Calculated properties

| Formula | Theory | q_Hirshfeld(Ru) in product 1 [e] | r(C–F) for the bond formed in the second product [Å] | Mayer bond index for the C-F bond formed in the second product | Hirshfeld charge on C in the second product [e] |
|---|---|---|---|---|---|
| abstraction reaction RuF5 + CH3 → RuF4 + CH3F in the gas phase | ωB97X-D3(BJ) | 0.99 | 1.39 | 0.86 | -0.01 |